Simulation summary

When Al2Ag7Sr3 (space group R-3m, No. 166) is calculated with r²SCAN, the cell volume per atom is 22.3 Å^3/atom.
When C12H8Br2GeN2 (space group C2/c) is calculated with r2SCAN+rVV10, the cell volume per atom is 11.7 Å^3/atom.